Simulation summary

AsCaCu in No. 194; HSE06 hybrid DFT; calculated band gap 0.52 eV